DFT results

HSE06@PBE gives a sheet of HfSeO (remark: doubtful) an electron affinity of 1.96 eV.